Computed values

Formula	Space group	Theory	Result	experimental value
Pb4(BO3)2(SO4)	P21/c	hybrid DFT (HSE06)	calculated least direct gap 4.39 eV; calculated band gap with spin-orbit coupling 3.95 eV; calculated least direct gap with spin-orbit coupling 4.13 eV	band gap = 4.03 eV (monoclinic)
Y3InC	Pm-3m, No. 221	DFT (r2SCAN)	field gradient Vzz (Y) -21.8 ×10²¹ V/m²; field gradient's asymmetry (Y) 0.00; field gradient Vzz (In) 0.00 ×10²¹ V/m²; field gradient Vzz (C) 0.00 ×10²¹ V/m²	-
RbGdBeTe3	Cmcm, No. 63	r²SCAN+rVV10	nearest neighbours (Be–Te) 2.47 Å; nearest neighbours (Gd–Te) 3.05 Å; nearest neighbours (Rb–Te) 3.64 Å	-
ZrSb(PO4)3	R3c, No. 161	r²SCAN with spin–orbit coupling	r2SCAN gap with the coupling 3.28 eV	-
CaPtCuGe2	I-4m2, No. 119	DFT (r2SCAN)	plasma frequency 5.53 eV; rms Fermi velocity 6.98 ×10⁵ m/s; resistivity times mean free path 11.9 ×10⁻¹⁶ Ω m²; lowest plasma frequency 5.32 eV; highest plasma frequency 5.92 eV; resistivity times mean free path along best axis 11.7 ×10⁻¹⁶ Ω m²	-
Cs(NH3)OH	P21/c	r²SCAN+rVV10	mean Bader charge (Cs) 0.86 e; mean Bader charge (O) -1.35 e; mean Bader charge (N) -1.30 e; mean Bader charge (H) 0.45 e	-
SrNiRhSi2	I-4m2, No. 119	DFT (r2SCAN)	states at the Fermi level 0.65 per eV per atom	-
TlTaOI4	C2, No. 5	r²SCAN+rVV10 shifted to the HSE06 gap	calculated onset above band gap 0.35 eV; onset of direct absorption at 10 per μm 2.15 eV; direct absorption at 589 nm 6.2 per μm; efficiency of an ideal solar cell 0.5 μm thick by direct absorption 21.7 %	-
SrNiPdO4	Imma, No. 74	r²SCAN+U	field gradient Vzz (Sr) -9.27 ×10²¹ V/m²; field gradient's asymmetry (Sr) 0.27; quadrupole coupling size (Sr) 68.3 MHz; highest NQR line (Sr) 11.3 MHz; field gradient Vzz (Ni) 7.57 ×10²¹ V/m²; field gradient's asymmetry (Ni) 0.05	-
La4Bi2AsTe	P2/m, No. 10	r²SCAN+rVV10	elastic constant (C44) 50.3 GPa; elastic constant (C55) 50.2 GPa; elastic constant (C66) 36.1 GPa; elastic constant (C15) -21.1 GPa; elastic constant (C25) 20.7 GPa; elastic constant (C35) 0.2 GPa	-
C3H3O2N4I	P-1, No. 2	r²SCAN+rVV10	formation energy 0.07 eV per atom	-
La3CoAl3Ge2	P-62m, No. 189	DFT (r2SCAN)	field gradient Vzz (Ge) -13.2 ×10²¹ V/m²; field gradient's asymmetry (Ge) 0.00; quadrupole coupling size (Ge) 62.7 MHz; highest NQR line (Ge) 10.5 MHz	-